SnZrSi$_2$O$_8$ (No. 156) was studied in PBEsol, where its V/N equals 22 A^3/atom.
Within PET-MAD-S 1.6 (machine-learned potential), ZrNbMo$_2$ (No. 10) is found to have a V/N of 18 A^3/atom.